According to optB88-vdW//rev-vdW-DF2, CCCCC* → CCC* + C2* on the Al/Cu-terminated θ-CuAl2(101) surface (remark: not checked against measurements; the surface itself rearranges) has a reaction energy at infinite separation of the adsorbed species of 0.20 eV. According to HISS, interstitial H near the interface of SiO2 on Si0.5Ge0.5(001) strained to Si (0.4 Å into the amorphous SiO2 from interface 2, bonded to 1 Si at charge +1, bonded to 1 Si at charge -1) (remark: one site in one model; includes a wider rearrangement of the stack; its rebonding leaves an atom further out short of a bond; its depth differs with its charge; the same calculation in HSE06 missed its lab check) has a (+1/0) charge transition level above the VBM of Si0.5Ge0.5 of 0.45 eV. At the harmonic transition-state theory on optB88-vdW//rev-vdW-DF2 level, SiH2Cl2* → SiH2Cl* + Cl* on a CoSi(100) slab (Co/Si-terminated) with a preadsorbed EtCp coverage of 1.9 nm⁻² (in-plane cell area 1.56 nm²) (remark: the same calculation in rev-vdW-DF2 missed its lab check on clean surfaces' barriers; it may split as it lands; the barrier may be too high, as the path starts above the reactants' lowest state) shows a 200 °C forward rate constant, log10(k/s⁻¹) of 5.6, a 300 °C forward rate constant, log10(k/s⁻¹) of 6.9 and a 400 °C forward rate constant, log10(k/s⁻¹) of 7.7. At the binary-encounter-Bethe (BEB) theory on G0W0 levels//ωB97X-D3(BJ) level, gaseous HfO(OH)2 (name: dihydroxooxohafnium) (remark: not checked against measurements) shows a peak total electron-impact ionisation cross-section of 10.7 Å² and an E(σ_max) for electron-impact ionization of 86 eV. At the r2SCAN-D4 on a saddle from the learned potential OrbMol-v2 level, the reaction of Ta(CH3)3Cl2 with Si2H6 to form Ta(SiH3)(CH3)2Cl2 and SiH3CH3 in the gas phase (remark: not checked against measurements; DFT didn't confirm this saddle) shows an electronic energy of the singlet transition state relative to the separated reactants of 127.7 kJ mol⁻¹. At the optB88-vdW on rev-vdW-DF2 geometries level, an ordered monolayer of the phosphonic acid C8H19O3P (R-PO(OH)2 → RPO3H* + ½ H2, R = octyl) on clean Ta(110) (remark: this kind of calculation missed its lab check) shows a surface coverage that minimizes the energy per molecule (out of 3.72, 4.35 and 5.21) of 3.72 molecules/nm². According to PBEsol on HSE06 geometries, Ti on Al's site in wurtzite AlN (P63mc) (charge -1, spin 1, about C3v symmetry, nucleus: Ti with 4 N at 2.07 to 2.22 Å, part of the defect and with the most spin) (remark: not checked against measurements) has a CQ(⁴⁷Ti) of 2.11 MHz. According to PBE0-D4//rev-vdW-DF2, solid Ce(C13H32N3Si2)2(C6H16NSi) (C13H32N3Si2 has SMILES CC(C)N=C([N-]C(C)C)N([Si](C)(C)C)[Si](C)(C)C, C6H16NSi has SMILES CC(C)[N-][Si](C)(C)C) (molecular solid, P21/c, 4 f.u. per primitive cell) (remark: the same calculation in rev-vdW-DF2 missed its lab check on differences between like compounds) has a ΔE_sub (static, no vibrations) of 150.9 kJ mol⁻¹, a Δ_subH at 298 K (approximated by static Δ_subE − 2RT) of 145.9 kJ mol⁻¹ and a static sublimation energy (D4 dispersion term only) of 186.3 kJ mol⁻¹. According to rev-vdW-DF2, the reaction Ru(EtCp)(dmpd)* → Ru(CH3C(CH)CHC(CH2)CH3)(EtCp)* + H* on Ru(0001) precovered with 7.5 CO per nm² (1.59 nm² cell, dmpd: 2,4-dimethylpentadienyl) (remark: this method missed its lab check on clean surfaces' barriers) has an activation energy from the adsorbed reactant of 0.50 eV and a ΔETS relative to the clean surface (gas-phase reference for both) of -0.27 eV. At the RPBE level, Ti diffusion along the coincidence interface of Ru(0001) with Ta-terminated WC-type TaN(0001) (16:13 lattice match, 13.9° rotation, strains of 2.2% and 2.2% in TaN) (remark: the same calculation in r2SCAN missed its lab check; an idealized interface) shows an energy of substitutional Ti relative to the lowest-energy Ti configuration there of 0.00 eV and an energy of the Ti_Ru–V_Ru pair relative to the most stable Ti state there of 1.31 eV. According to ωB97M-V/SMD//B3LYP-D4, the NH3-assisted oxidation by H2O2 in water of the Ge-Si bond in a Ge(OH)3-SiH3 cluster representing SiGe (stepwise oxidation by 1 molar preassociated etchant with 3 added explicit waters) (remark: this method missed its lab check; ωB97M-V's barriers for Ge and SiGe are far above those from measured etch rates) has a gas-phase electronic energy term in the Gibbs free energy barrier ΔG‡ at 25 °C of 116.0 kJ mol⁻¹, a continuum solvation contribution to the Gibbs energy of activation at 25 °C of -43.4 kJ mol⁻¹, a ΔZPE‡ at 25 °C of -7.4 kJ mol⁻¹, a thermal enthalpy part of the Gibbs energy barrier at 25 °C of 1.3 kJ mol⁻¹ and an activation entropy term −TΔS‡ at 25 °C of -2.0 kJ mol⁻¹. At the LAK ΔSCF on r2SCAN geometries level, a metal with a share of the trapped electrons at interstitial H (charge -1; with two electrons trapped on metals) in amorphous In-Ga-Zn-O (In:Ga:Zn = 1:4:1) (remark: not checked against measurements; a learned potential made the glass; without the cell's charged background, about 0.2 eV higher per unit of positive charge; some sites may ionize in a larger cell; some sites aren't minima in HSE06; most sites include a lasting rearrangement of the glass; most sites are probably less stable than at charge +1) shows a ΔEB(In 3d) relative to the In average in the defect-free film (mean of 33 sites where the atom is In) of -0.50 eV, a lowest In 3d binding energy shift among 33 In sites with respect to the In average in the defect-free film of -0.89 eV, a shift in In 3d core-electron binding energy (ΔCEBE) from the In average of the film without defects, maximum of 33 indium sites of -0.02 eV, an In 3d XPS binding-energy shift from the element's average in the defect-free film (mean over the 9 sites 3-fold coordinated by O) of -0.43 eV, an In 3d XPS binding-energy shift from the element's average in the defect-free film (mean over the 16 sites 4-fold coordinated by O) of -0.51 eV and an In 3d XPS binding-energy shift from the element's average in the defect-free film (mean over the 8 sites 5-fold coordinated by O) of -0.54 eV. At the r2SCAN + T-matrix and Boltzmann transport level, a chromium atom occupying a carbon lattice site (Cr_{C}) in 3C-SiC (F-43m) (charge state +2, 2 unpaired electrons, off-site Cr resembling a vacancy-interstitial pair, free-carrier scattering neglected, defect concentration 1 × 10²⁰ cm⁻³) (remark: this method missed its lab check on dopants that give free carriers; the defect's scattering is probably a little low; leaves out scattering by the defect's spin or reorientation; rough, as a distortion around the defect is nearly unstable; the force constants are rough) shows a ⟨τph-def⁻¹⟩ at 2 THz of 3.2 ns⁻¹, a ⟨τph-def⁻¹⟩ at 3 THz of 360 ns⁻¹, a ⟨τph-def⁻¹⟩ at 4 THz of 80 ns⁻¹, a ⟨τph-def⁻¹⟩ at 6 THz of 200 ns⁻¹, a ⟨τph-def⁻¹⟩ at 8 THz of 250 ns⁻¹ and a ⟨τph-def⁻¹⟩ at 12 THz of 200 ns⁻¹. According to r2SCAN+rVV10 + transition-state theory with a kT/h prefactor, an O vacancy near the interface of amorphous Al2O3 on amorphous SiO2 (0.5 Å into the amorphous SiO2 from interface 1, total charge 0, reaction: the O vacancy + H2 → 2 H on its cations) (remark: one path at one site in one model; not checked against measurements) has a log10(k_forward [s⁻¹]), ZPE included, at 125 °C of -18.0, a log10(k_forward [s⁻¹]), ZPE included, at 400 °C of -5.2, a log10 of the reverse-reaction rate per second with zero-point vibrational energy correction, 125 °C of -20.4 and a log10 of the reverse-reaction rate per second with zero-point vibrational energy correction, 400 °C of -6.6. According to LAK on r2SCAN geometries, an O atom (bonded to 1 In and 2 Ga; 2.82 Å from the defect) at an O vacancy holding one H (charge +1; as H on metal; the missing O was bonded to 1 In and 2 Ga; nearest metals Ga at 1.6 Å, In at 2.2 Å, Ga at 2.8 Å, In at 3.4 Å and Ga at 3.6 Å) in a-In-Ga-O (cation ratio In:Ga = 1:1) (remark: such values missed their lab check; a learned potential made the glass; includes a lasting rearrangement of the glass) has an oxygen-17 quadrupolar coupling C_Q of 5.34 MHz. According to rev-vdW-DF2, SiHCl3(ads) → SiHCl2(ads) + Cl(ads) on TiSi2(111) (C54 phase, Si termination, Si precoverage 8.8 nm⁻²) (in-plane cell area 1.36 nm²) (remark: this method missed its lab check on clean surfaces' barriers) has an activation energy from the adsorbed reactant of 0.83 eV, an Ea of the reverse step, with the products adsorbed apart as the reference of 1.30 eV and an apparent activation barrier, referenced to the gas-phase reactant of 0.44 eV. According to r2SCAN+rVV10, a C atom (bonded to 3 H and C; 2.6 Å above the adsorbate-free surface's top heavy atom) of intact adsorbed Zr(NEtMe)4 on amorphous Al2O3 with 7.2 OH groups/nm² (surface concentration Γ = 0.45 nm⁻²) (remark: one small patch, and a learned potential made the glass; the surface is metastable, as it has a lower form; at best metastable, as a reacted form is lower; a bond of the surface opens) has a r(C-H) of 1.09 Å and a C-C bond distance of 1.53 Å. At the r2SCAN+rVV10 on rescaled r2SCAN geometries level, Ar_{i} migration in tetragonal Ru2Al3 (I4/mmm) (remark: not checked against measurements; the small cell strains the interstitial, raising its energy; the small cell strains the saddle, raising its energy; a lower path may have been missed) shows an Em in the (001) plane (w/o ZPE) of 0.74 eV and an Em in the (001) plane (incl. r2SCAN ZPE) of 0.74 eV. At the LDA on PBEsol geometries level, randomly placed Mo atoms on Al sites in Al (Fm-3m) (5.8 per 100 lattice sites) shows a DOS at EF of 0.41 states/(eV atom). According to r2SCAN on PBEsol geometries, a-W72B18N10 (quenched from the melt) (remark: a learned potential made the glass) has an approximate W contribution to the projected density of states at the Fermi level of 96 %, an approximate B contribution to the projected density of states at the Fermi level of 2 % and an approximate N contribution to the projected density of states at the Fermi level of 2 %. According to r2SCAN on HSE06 geometries, a tungsten atom occupying a hafnium lattice site adjacent to a magnesium atom occupying a hafnium lattice site (W_{Hf}–Mg_{Hf}) in HfZrO4 (Pc) (polar orthorhombic phase, Hf and Zr in alternate (001) planes, charge -1, spin 1/2, about C1 symmetry, nucleus: Mg with 6 O at 2.07 to 2.26 Å, part of the defect, 3.64 Å from the atom with the most spin) (remark: the sign means little, as η is near 1) has an e²qQ/h for ²⁵Mg of -4.71 MHz. According to HISS, a hydrogen interstitial adjacent to a germanium monovacancy (H_{i}–V_{Ge}) in zinc-blende SiGe (chemically ordered alloy, total spin moment of 1 μ_B in the 0 charge state and 0 μ_B in the -1 charge state) (remark: the same atoms are lower as another defect; the spin is unsure; such values missed their lab check) has a vertical PL energy, conduction band electron captured by the defect at q = 0 of 0.20 eV, a vertical electron photoionization energy of the defect in charge state -1 of 0.98 eV, a vertical PL energy, valence band hole captured by the defect at q = -1 of 0.37 eV and a vertical photoionisation energy for hole release from charge state 0 of 1.15 eV. At the DFT (PBEsol) level, a 4-atom Fe cluster on monolayer WS2 (lowest form found, unreacted with the surface) (remark: the same calculation in r2SCAN+rVV10 missed its lab check) shows a −E_form per atom of the adsorbed cluster, relative to isolated adatoms (positive = stable) of 0.86 eV, an E/atom above the bulk metal of 2.23 eV and a per-atom atomisation energy of the adsorbed cluster into gas-phase atoms, leaving the clean slab of 3.43 eV. According to HSE06-D3(BJ)//r2SCAN+rVV10, the reaction Sn* + THF(g) → Sn(THF)* at a top Sn atom (originally bonded to 6 F) on (001) SnF4 surface (surface area of 1.65 nm² per cell) (remark: not checked against measurements) has a ligand uptake energy (negative = exothermic) of -1.17 eV.